DFT-LDA predicts that polar orthorhombic ZrO2 with Ge substituting for 6.25% of the cations ((001) epitaxial film, +1% biaxial strain, alloy modeled by one Zr30Ge2O64 SQS, polarization reversal of 32 formula units along the lowest path found without constraints) (remark: not checked against measurements) has a ΔE_sw (switching barrier) of 8.2 meV per formula unit.

optB88-vdW predicts that hexafluoroacetylacetone (enol) adsorbed on bare C54-TiSi2(001) (0.64 intact molecules per nm²) (remark: not checked against measurements; the thin slab distorts; the surface is metastable, as it has a lower form) has a ΔE_ads (negative means binding) of -3.25 eV.

HSE06 on r2SCAN geometries gives an O atom (bonded to 1 In, 1 Ga and 1 Zn; 3.03 Å from the defect) at interstitial H (charge +1; as a hydroxyl; nearest metals Zn at 2.4 Å, Zn at 2.4 Å, In at 2.5 Å, Zn at 2.8 Å and In at 2.9 Å) in a-In–Ga–Zn–O with cation ratio In:Ga:Zn = 5:1:6 (remark: such values missed their lab check; a learned potential made the glass) a ¹⁷O quadrupole coupling constant (C_Q) of 5.11 MHz.

dielectric-dependent range-separated hybrid r2SCAN gives the C_S substitution with a neighbouring V_S on the far side of free-standing 1L 2H-MoS2 (remark: such values missed their lab check) a transition level ε(+/0) measured from the VBM of 0.20 eV, a transition level ε(+/0) measured down from the CBM of 2.55 eV, a vacuum-aligned ε(+1/0) of -6.46 eV, a transition level ε(0/-) measured from the VBM of 2.06 eV, a transition level ε(0/-) measured down from the CBM of 0.69 eV and a vacuum-aligned ε(0/-1) of -4.60 eV.

r2SCAN-D4//ωB97X-D3(BJ) gives the gas-phase dissociative ionization e⁻ + SbOF3 → SbOF2⁺ + F + 2 e⁻ (remark: not checked against measurements; a ground state's spin is unsure) a thermochemical threshold E_th(0 K) of 14.86 eV.

r2SCAN+rVV10 gives the reaction C4H10O3P* + H2O → BuPO3H2 + OH* at a full inhibitor layer of butylphosphonic acid (bound by BuPO3H2 + OH* → PC4H10O3* + H2O; 3.4 per nm²) on amorphous SiO2 with 4.1 OH/nm² (1.45 nm² supercell) (remark: this method missed its lab check on layers' densities and losses; one patch of a glass that a learned potential made; the saddle covers only part of the step; the slab has a lower form; the top comes before the co-reactant splits) a reaction barrier from the adsorbed state of 1.29 eV and a ΔE_TS (vs. separated reactants) of 0.43 eV.

r2SCAN ΔSCF on r2SCAN+rVV10 geometries gives an F atom (bonded to Ga of the surface; accepting an H bond from O) of reacted F2 (split into F (on Ga and Zn) and F (on Ga)) on amorphous InGaZnO4 with 6.9 OH groups/nm² (θ = 0.86 nm⁻²) (remark: its lab check passed, but had no case like this; one small patch, and a learned potential made the glass; the surface is metastable, as it has a lower form; other products may be lower) a F 1s binding energy (referenced to the vacuum level of the adsorbate-free surface, calibrated to one measured line) of 688.86 eV.

DD-r2SCAN gives a vacancy–Si defect pair (V(N)–Si(N)) in β-silicon nitride (at N sites with 3 Si neighbors (average 1.74 Å) and 3 Si neighbors (average 1.74 Å), spin moment 0 μB in the -2 charge state and 1 μB in the -3 charge state) (remark: such barriers missed their lab check, and real ones can be far lower) a classical barrier for electron capture at charge state -2 (configuration-coordinate diagram) of 0.00 eV and an activation barrier for capture of an electron at charge -2, Marcus model of 0.00 eV.

r2SCAN+rVV10 predicts that single-layer CuInP2S6 with the CuInP2S6 structure (relaxed from a polar start, dipole pointing up) (remark: not checked against measurements; another form is lower than the polar one) has an E_VBM(Γ) − E_vac (top side) of -6.000 eV and an E_CBM(Γ) − E_vac (top side) of -3.917 eV.

HSE06 hybrid DFT predicts that interstitial Cu in HfSiO4 [I41/amd] (in the lowest form on its migration path) (remark: not checked against measurements) has a relaxation volume in charge state +2 with the Fermi level at the valence band maximum of 8.4 Å^3 and a relaxation volume for q = +2, E_F at the CBM of 16.2 Å^3.

rev-vdW-DF2 predicts that solid Ga2(C6H12NO)2(Me)4 (C6H12NO has SMILES CC([O-])=NC(C)(C)C) (molecular crystal, space group P-1, hypothetical packing copied from the Al analogue) has a ⟨Ga–N⟩ of 2.121 angstrom, a ⟨Ga–O⟩ of 2.254 angstrom, a ⟨Ga–C⟩ of 1.968 angstrom, a shortest intermolecular d(C···H) of 2.78 angstrom, a smallest intermolecular H–H separation of 2.22 angstrom and a smallest intermolecular C–C separation of 3.60 angstrom.

r2SCAN with HSE06 band edges predicts that substitutional Mo on the Li site (Mo(Li)) in LiNbO3-type lithium tantalate (at the chemical-potential limit giving the lowest formation energy, Δμ(Mo) = 0 eV, Δμ(Li) = -2.26 eV (elemental references)) (remark: an unsure finite-size correction; not checked against measurements) has a formation energy in the +5 charge state with the Fermi level at the valence band maximum of -14.83 eV, a formation energy in the +4 charge state with the Fermi level at the valence band maximum of -12.30 eV and a defect formation enthalpy with the Fermi energy at midgap of -1.42 eV.

r2SCAN + T-matrix gives Mo on B's site in BN [F-43m] (charge +1, 2 unpaired electrons) (remark: not checked against measurements; the defect's scattering is probably a little low; a weak resonance can come from the cell's size; leaves out scattering by the defect's spin or reorientation) a resonance frequency for phonon scattering of 4.7 THz.

DD-PBE0 on HSE06 geometries predicts that a H–vacancy defect pair (H(i)–V(Ga)) in gallium nitride (charge +1, spin 3/2, about Cs symmetry, nucleus: N with 3 Ga at 1.94 to 1.95 Å, with the most spin, mean of 3 alike) (remark: a state with opposed spins is lower; the ground state is unsure) has an isotropic part of the nitrogen-14 hyperfine tensor of 9.78 MHz, an axial part b of the ¹⁴N hyperfine interaction (A∥ = a_iso + 2b) of 12.7 MHz, a ¹⁴N nuclear quadrupole coupling constant of 4.40 MHz and a spin density integrated over the atom's Voronoi cell of 0.837 electrons.

r2SCAN + a Boltzmann size-effect model predicts that L12 AlZr3 ((001)-oriented single crystal, current direction [100], completely diffuse boundary scattering at the surfaces) (remark: not checked against measurements; its bulk resistivity comes from a calculation that missed its lab check) has a 295 K resistivity of a 5 nm-thick film of 49.9 uOhm cm, a 295 K resistivity of a 10 nm-thick film of 42.7 uOhm cm and a 295 K resistivity of a 20 nm-thick film of 39.1 uOhm cm.

r2SCAN meta-GGA gives a F–F defect pair (F(O)–F(O)) in monoclinic hafnium oxide [P21/c] (O site (3 × Hf, 2.04–2.14 Å), q = -2) a Bader charge of one Hf atom 3.8 Å from the defect center of 1.89 e, a Bader charge of one O atom 3.9 Å from the defect center of -1.35 e, a Bader charge of one O atom 4.0 Å from the defect center of -1.36 e, a Bader charge of one O atom 4.1 Å from the defect center of -1.30 e, a Bader charge of one O atom 4.6 Å from the defect center of -1.30 e and a Bader charge of one Hf atom 5.1 Å from the defect center of 2.50 e.

ωB97X-D3(BJ) gives gaseous CI3⁻ (singlet, anion of: triiodomethyl radical) a harmonic vibrational frequency of mode 1 of 6 (ascending order) of 100 cm^-1, a harmonic vibrational frequency of mode 2 of 6 (ascending order) of 100 cm^-1, a harmonic vibrational frequency of mode 3 of 6 (ascending order) of 137 cm^-1, a harmonic vibrational frequency of mode 4 of 6 (ascending order) of 413 cm^-1, a harmonic vibrational frequency of mode 5 of 6 (ascending order) of 508 cm^-1 and a harmonic vibrational frequency of mode 6 of 6 (ascending order) of 508 cm^-1.

r2SCAN+rVV10//PBE0-D3(BJ) gives the gas-phase reaction cyclo[CHCHCHCHCHCHCHCH] → cyclo[CCHCHCHCHCHCHCH] + H a 298 K enthalpy of reaction of 365.2 kJ mol⁻¹.

r2SCAN meta-GGA predicts that Ta on Al's site in wurtzite AlN [P63mc] (in its lowest form at each charge) (remark: not checked against measurements) has a P_min (q = 0), lowest principal value of the elastic dipole tensor P_ij (P > 0 for expansion) of 3.8 eV, a median of the three elastic dipole tensor eigenvalues for the defect with charge 0 (positive when the crystal tends to expand) of 12.7 eV and a maximum eigenvalue of the elastic dipole tensor P_ij for q = 0 (positive = expansive) of 12.7 eV.

ωB97M-V/SMD//B3LYP-D4 predicts that the intermediate in the aqueous cleavage of the Si-Si bond of Si(OSiH3)2(SiH3)-SiH3 (a cluster model of silicon under its native oxide) by water (3 further explicit waters, in pure water, direct path with no adduct; at this point: with the bond broken and a new group on the center) has a central Si atomic charge (IAO) of 1.52 e and an IAO-derived partial atomic charge on the Si being displaced of -0.22 e.

RPBE//r2SCAN+rVV10 predicts that the reaction O(surface) + 2 HF(g) → 2 F(surface) + H2O(g) on initially bare α-MoO3(010), after replacing 3.1 O per nm² by 2 F each (1.29 nm² cell) (remark: not checked against measurements; a rebuilt layer, which a real surface needn't reach; the slab may be too thin) has a coverage-averaged reaction energy, 0 → this coverage of -0.37 eV and a ΔE_r averaged over the coverage interval starting at 1.5 nm⁻² and ending at this coverage of -0.64 eV.

ωB97X-D3(BJ) predicts that gaseous CoCp⁻ (quartet, anion of: (cyclopentadienyl)cobalt) (remark: a structure keeps a stray imaginary mode) has a minimum center–ligand bond length r(Co–C) of 2.199 angstrom and a longest centre–ligand distance r_max(Co–C) of 2.205 angstrom.

HSE06 on r2SCAN geometries gives slip by 1/2[1-10] on the (111) plane in cubic silicon carbide [F-43m] (shuffle-type slip plane) (remark: not checked against measurements) an unstable stacking energy, atoms relaxed laterally as well as along the fault normal of 3830 mJ/m².

r2SCAN-D4//ωB97X-D3(BJ) gives the gas-phase addition VOCl3 + H2O → V(OH)2Cl3 (remark: not checked against measurements) a H(products) − H(reactants) at 298 K of 49.3 kJ mol⁻¹.

r2SCAN meta-GGA predicts that antipolar orthorhombic (Pbca) Hf0.5Zr0.5O2 with Ca on 6.25% of the cation sites and Nb on 12.5% of the cation sites (stress-free, one quasi-random Hf13Zr13Nb4Ca2O64 cell) (remark: not checked against measurements) has a computed band gap (counting any defect levels) of 3.14 eV.

LAK on r2SCAN geometries gives an O atom (bonded to 1 In, 1 Ga and 2 Zn; 2.69 Å from the defect) at an O vacancy holding two H (charge +2; as one H on metal and a hydroxyl; the missing O was bonded to 1 In, 1 Ga and 2 Zn; nearest metals Ga at 1.9 Å, Zn at 2.0 Å, Zn at 2.2 Å, In at 3.1 Å and Ga at 3.5 Å) in a-In–Ga–Zn–O with cation ratio In:Ga:Zn = 1:3:6 (remark: such values missed their lab check; a learned potential made the glass) a ¹⁷O quadrupole coupling constant (C_Q) of -2.88 MHz.

B2GP-PLYP-D3(BJ)//ωB97X-D3(BJ) gives gaseous [InCl3]2 (name: indium trichloride dimer) (remark: not checked against measurements) an ionisation energy (vertical) of 11.79 eV, an adiabatic ionization potential of 10.25 eV, an E(neutral) − E(anion) with both at the neutral equilibrium geometry of 1.50 eV, an adiabatic electron affinity E_ea of 2.75 eV and an E(neutral) − E(anion) at the anion's equilibrium geometry of 4.46 eV.

r2SCAN+rVV10 + transition-state theory with a kT/h prefactor predicts that a Si dangling bond (backed by two Si and one O) near the interface of SiO2 on Si0.75Ge0.25(001) strained to Si (0.7 Å into the Si0.75Ge0.25 from interface 2, total charge 0, reaction: Si• + H2O → Si-OH + H) (remark: one path at one site in one model; the released atom ends up bonded, not free; not checked against measurements) has a log10 of the backward rate constant in s⁻¹, including ZPE correction, at 125 °C of -3.0 and a log10 of the backward rate constant in s⁻¹, including ZPE correction, at 400 °C of 3.7.

r2SCAN meta-GGA predicts that an O atom (bonded to 3 In and 1 Ga; 3.00 Å from the defect) at an O vacancy (charge +2; the missing O was bonded to 2 In and 1 Ga; nearest metals In at 2.3 Å, In at 2.3 Å, Ga at 2.4 Å, Zn at 2.6 Å and Zn at 3.4 Å) in a-In–Ga–Zn–O with cation ratio In:Ga:Zn = 4:2:3 (remark: not checked against measurements; a learned potential made the glass; without the cell's charged background, about 0.2 eV higher per unit of positive charge; with the core hole its sign may differ) has an initial-state ΔBE(O 1s) vs. the O mean in the defect-free film of 0.95 eV and an initial-state O 1s core-level binding energy shift relative to the same atom in the defect-free structure of 0.14 eV.

RPBE-D3//r2SCAN+rVV10 gives HBr adsorbed on CH3-terminated Si(111), with one CH3 on each top Si atom (0.87 intact molecules per nm²) (remark: not checked against measurements) a ΔE_ads (negative means binding) of -0.15 eV.

HSE06 on r2SCAN geometries predicts that a Ga atom (bonded to 5 O; to 6 O without the defect; 3.57 Å from the defect) at interstitial H (charge -1; as H on metal; nearest metals Ga at 1.6 Å, Ga at 1.9 Å, Ga at 2.8 Å, Ga at 2.9 Å and Ga at 2.9 Å) in amorphous Ga2O3 (remark: such values missed their lab check; a learned potential made the glass; usually not the lowest form at this charge) has a quadrupole interaction constant C_Q of the ⁷¹Ga nucleus of -20.8 MHz.

HSE06 on r2SCAN geometries gives a Ga atom (bonded to 4 O; 2.88 Å from the defect) at interstitial H (charge -1; as H on metal; nearest metals Ga at 1.6 Å, Zn at 1.8 Å, Zn at 2.8 Å, Ga at 2.9 Å and Ga at 2.9 Å) in a-Ga-Zn-O (cation ratio Ga:Zn = 1:2) (remark: such values missed their lab check; a learned potential made the glass; usually not the lowest form at this charge; the sign means little, as η is near 1) a quadrupole interaction constant C_Q of the ⁷¹Ga nucleus of 11.3 MHz.